DFT results

Within transition-state theory on r2SCAN+rVV10, the reaction O-H* + RuCp2 → O-Ru(C5H5)* + CpH (RuCp2 = bis(cyclopentadienyl)ruthenium) at a full inhibitor layer of acetic acid (bound by AcOH + OH* → C2H3O2* + H2O; 0.7 per nm²) on methylated amorphous SiO2 as a model for SiOCH, with 2.8 Si–CH3 nm⁻² and 1.4 OH nm⁻² (surface cell area 1.45 nm², p = 10 Pa) (remark: not checked against measurements; one patch of a glass that a learned potential made; the slab may have a lower form; with estimated vibrations) is found to have a log10(k_des/s⁻¹) of the gaseous product at 250 °C of 5.3 and a log10 of the reactive sticking probability at 250 °C of -24.4.

The twin lamella with a thickness of 3d (d = interplanar spacing) on (111) in indium(III) phosphide (InP) (space group No. 216) (both interfaces combined) was studied in r²SCAN (remark: not checked against measurements), where its planar fault energy equals 18.8 mJ/m² and its unrelaxed fault energy equals 19.3 mJ/m².